Simulation summary

DFT-r2SCAN gives substitutional cadmium on the zinc site in Mn4 N3 Zn1 in No. 194 (16.7% Cd) a density of states N(E) averaged over approximately E_F ± 0.4 eV of 0.471 states/eV per atom, a spin polarisation near the Fermi level of 14.28 %, a M_tot per cell of 86.94 μB and a highest spin magnetic moment among all atomic sites of 3.562 μB. DFT (LDA) gives fluorite-type AuIn2 a density of states N(E) averaged over approximately E_F ± 0.4 eV of 0.308 states/eV per atom. DFT-r2SCAN predicts that Nb1 S8 Ta1 W2 in No. 187 has a density of states N(E) averaged over approximately E_F ± 0.4 eV of 0.346 states/eV per atom. r2SCAN+SOC gives Ag3 Si1 Te4 in No. 31 a density of states N(E) averaged over approximately E_F ± 0.4 eV of 0.480 states/eV per atom. r2SCAN+rVV10 gives substitutional indium on the tin site (site 1 of 2) in Ag1 Cu4 Ni8 Sn3 in No. 47 (1 in 6) a density of states N(E) averaged over approximately E_F ± 0.4 eV of 0.450 states/eV per atom. mBEEF gives La2PdCu3Al4 in P-4m2 a density of states N(E) averaged over approximately E_F ± 0.4 eV of 0.640 states/eV per atom. DFT-r2SCAN predicts that neutral carbon at an interstitial site in P1 Pd6 Sn2 in No. 157 (27-atom cell) has a density of states N(E) averaged over approximately E_F ± 0.4 eV of 0.335 states/eV per atom. DFT-PBEsol predicts that neutral antisite tungsten on the titanium sublattice in Ti1 W6 in No. 166 (28-atom cell) has a density of states N(E) averaged over approximately E_F ± 0.4 eV of 0.422 states/eV per atom.